DFT results

cubic KFeO3 (space group No. 221)
functional: RPA@r2SCAN
enthalpy of formation: -1.2 eV atom⁻¹

orthorhombic ordered MgSe0.5S0.5 (space group No. 26), superlattice with 1/1 periodicity
functional: TASK
effective mass of electrons: 0.30 m_e